Computed values

Within PET-OMAD-S (machine-learned potential), NbAl12 (space group Im-3) is found to have a formation energy per atom of -0.09 eV per atom.
Within PET-OMat-S (machine-learned potential), TiCoNi2Al2 (space group Amm2) is found to have a formation energy per atom of -0.46 eV per atom.
MgIn2Sn (space group Cmmm) was studied in revPBE+D3 (remark: doubtful: it includes the strain energy of another functional's geometry), where its formation energy per atom equals -0.10 eV per atom.
Within PBEsol, Ga4Al4SiGe3O20 (space group P1) (remark: doubtful: it includes the strain energy of another functional's geometry) is found to have a formation energy per atom of -2.24 eV per atom.
Within rev-vdW-DF2, a sheet of Si3H (space group P-3m1) (1 layer) is found to have a formation energy per atom of 0.06 eV per atom.
Within PBE+D3(BJ), InS (space group P63/mmc) is found to have a formation energy per atom of -0.59 eV per atom. In the lab, InS (Pnnm) shows a formation enthalpy of -138 kJ/mol.
Within SevenNet-l3i5+D3(BJ) (machine-learned potential), In2PO5 (space group P-1) is found to have a formation energy per atom of -1.91 eV per atom.
Sn3S4Se2 (space group Cm) was studied in PET-OMAD-S+D3(BJ) (machine-learned potential), where its formation energy per atom equals -0.51 eV per atom.
Y3Sc4N7 (space group R3m) was studied in PET-OMat-S (machine-learned potential), where its formation energy per atom equals -1.84 eV per atom.
ordered InSb0.5As0.25P0.25 (space group P-42m) was studied in LDA, where its formation energy per atom equals -0.13 eV per atom.
Cd8Zn3HgS2Se10 (space group P1) was studied in PBE, where its formation energy per atom equals -0.61 eV per atom.
Within LDA, FeB-type titanium monosilicide (remark: doubtful: it includes the strain energy of another functional's geometry) is found to have a formation energy per atom of -0.87 eV per atom. In the lab, it shows a formation enthalpy of -39.2 kcal/mol (orthorhombic).
HfSnSiGeO8 (space group I-4) was studied in PBEsol, where its formation energy per atom equals -2.38 eV per atom.
Within PBE, ordered Sr0.5Ca0.5Br2 (space group R-3m) is found to have a formation energy per atom of -2.15 eV per atom.
Within PBEsol, ordered MnSi0.5Ge0.5 (space group P2_1) (remark: doubtful: it includes the strain energy of another functional's geometry) is found to have a formation energy per atom of -0.35 eV per atom.
HfNb2Zr3Zn6 (space group Cmm2) was studied in SevenNet-0 (machine-learned potential), where its formation energy per atom equals -0.12 eV per atom.